First-principles data

crystal, symmetry, system, method, remark, result
Zr3Si2, "P4/mbm, tetragonal", -, vdW-DF-cx, -, DOS near EF (about ±0.4 eV) 0.722 states/eV per atom
BaSe3, "P2_12_12, orthorhombic", -, r²SCAN, -, lattice parameter along the a axis 8.733 Å; lattice parameter b 10.55 Å; cell length c 5.374 Å
Nb10MoW, "C2/m, monoclinic", -, GGA-PBEsol, -, D_calc 9.784 g cm⁻³; mean distance to the closest neighbouring atom 2.794 Å; lattice parameter along the a axis 13.79 Å; lattice parameter b 4.577 Å; cell length c 7.951 Å; conventional-cell β 125.2 °
Hf2NiSi2, "P4/mbm, tetragonal", "(100) face, 6.1 Å thick film", mBEEF, -, E_vac − E_VBM 4.06 eV
KHBr2, "I4/mcm, tetragonal", "(100) face, 14.5 Å thick film", GGA-PBEsol, -, calculated smallest direct gap 4.586 eV
Cs2CdSnTe4, I-42m, -, HSE, -, lattice parameter along the a axis 9.286 Å; cell length c 7.601 Å; D_calc 5.104 g cm⁻³; mean distance to the closest neighbouring atom 3.044 Å; mean separation ⟨d⟩ between cesium and its 10 closest neighbors 3.939 Å
CsAsH2, Cm, "neutral As vacancy, 48-atom cell", HSE, "doubtful: the k-mesh, or the interpolation on it, may be too coarse", calculated maximum gap around the Fermi energy 2.249 eV
zinc-blende InP, F-43m, "neutral In vacancy, 32-atom cell", r²SCAN, "doubtful: the moment doesn't fit the electron count, so bands are partly filled on this k-mesh", total spin moment ms of the cell 1.889 μ_B; maximum atom-resolved spin moment 0.236 μ_B
Cr8Ru, I4/mmm, "(110) surface, 18.1 Å film", r²SCAN, -, calculated band gap Eg 0.00 eV
Hf4TiC5, "I4/m, tetragonal", "(100) face, 10.8 Å thick film", SG4, -, workfunction 3.66 eV
Cu3Co2Pt4, "C2/m, monoclinic", -, MACE-MPA-0 (machine-learned potential), -, elastic-constant Debye temperature TD 306.4 K
Ni2SnS4, "Fd-3m, cubic", -, GGA-PBEsol, -, E_form -0.35 eV per atom
Hf4VGa3, "I4/mcm, tetragonal", -, SevenNet-0 (machine-learned potential), -, isotropic shear modulus μ (Hill approximation) 18.62 GPa; Young's modulus (Voigt–Reuss–Hill average) 53.20 GPa; elastic constant C11 146.0 GPa; elastic constant C12 110.7 GPa; elastic constant C13 112.8 GPa; elastic constant C33 149.7 GPa
AgAl3, "P4/nmm, tetragonal", "(100) face, 7.2 Å thick film", HISS, -, workfunction 4.04 eV
NbCoAl, Pnma, "(100) surface, 6.0 Å film", r2SCAN+rVV10, -, calculated band gap Eg 0.00 eV
V3Ru2Fe2, R-3m, -, MVS, doubtful, total magnetic moment per atom 0.49 Bohr magnetons per atom